Calculated properties

bare Co(0001), surface Co atom (bonded to H and 9 Co, and to Si of the adsorbate; 0.1 Å above the adsorbate-free surface's top heavy atom) beside reacted SiH(NMe2)3 (split into C6H18N3Si (on Co) and H (on Co)), coverage 1.19 per nm² by PBEsol ΔSCF on r2SCAN+rVV10 geometries (remark: its lab check passed, but had no case like this; other products may be lower; about the mean of a spin-split line) => Co 2p3/2 relative binding energy (substrate line set to zero) -0.06 eV
adsorbate-free CoSi$_2$(111) cut to expose an intact Si-Co-Si sandwich layer, surface Co atom (bonded to H and 7 Si; 0.5 Å below the adsorbate-free surface's top heavy atom; one of 2 alike) beside reacted trisilylamine (split into H7NSi3 (on Co and Si), H (on Co) and H (on Co and Si)), adsorbed at a surface density of 0.91 × 10¹⁴ per cm² by PBEsol ΔSCF on r2SCAN+rVV10 geometries (remark: its lab check passed, but had no case like this; other products may be lower) => Co 2p3/2 relative binding energy (substrate line set to zero) -0.02 eV